Simulation summary

With WC, we obtain for TiV2Ru (F-43m) (at 6 GPa) a D(E) averaged from about 0.2 eV below to about 0.2 eV above E<sub>F</sub> of 1.115 states/eV per atom and an average v<sub>F</sub> of 3.884 10⁵ m/s.
Calculations on CaZn2AlGa (F222) with HSE06 yield a volume of 19 Å³ per atom.
With rev-vdW-DF2, we obtain for BNi<sub>2</sub> (I4/mcm) a D(E) averaged from about 0.2 eV below to about 0.2 eV above E<sub>F</sub> of 0.608 states/eV per atom.
With r2SCAN, we obtain for zinc blende CdSe (F-43m) ((110)-plane biaxial strain: -3%) a lowest optical phonon frequency at Γ (imaginary shown as negative) of 168.3 cm-1.
With r2SCAN, we obtain for CdHg<sub>3</sub>S<sub>5</sub>Zn (R3m) (under an applied pressure of 1 GPa) a lowest optical phonon frequency at Γ (imaginary shown as negative) of 16.38 cm-1.
Calculations on Au<sub>2</sub>MoTa<sub>3</sub> (Amm2) with HSE06 yield a theoretical energy gap of 0.0 eV.
With PBEsol, we obtain for As<sub>2</sub>GeMgO<sub>8</sub> (C2/m) (cell parameters taken from MgGeP<sub>2</sub>O<sub>8</sub>) a lowest optical phonon frequency at Γ (imaginary shown as negative) of 136.7 cm-1, a ⟨ε<sub>∞</sub>⟩ of 3.604 and a zero-frequency electronic refractive index (directional average) of 1.898.
Calculations on CO<sub>3</sub>Zr<sub>4</sub> (P2/m) with WC yield a D(E) averaged from about 0.2 eV below to about 0.2 eV above E<sub>F</sub> of 0.330 states/eV per atom.
With r2SCAN, we obtain for CsCl3 (R-3m) a ΔE<sub>f</sub> of -1.2 eV atom⁻¹.
Calculations on I<sub>2</sub>OSr<sub>2</sub> (Ibam) (+2% biaxial strain in (100), no Poisson relaxation) with PET-OMat-S+D3(BJ) (machine-learned potential) yield an energy relative to the unstrained structure of 5.568 meV/atom and an average in-plane stress (tensile positive) of 1.353 GPa.
With r2SCAN+SOC, we obtain for AlHfInY (P4mm) a D(E) averaged from about 0.2 eV below to about 0.2 eV above E<sub>F</sub> of 0.822 states/eV per atom.
Calculations on N<sub>3</sub>Y<sub>2</sub>Zr (P-3m1) (under an applied pressure of 16 GPa) with HSE06 yield a theoretical energy gap of 0.0 eV.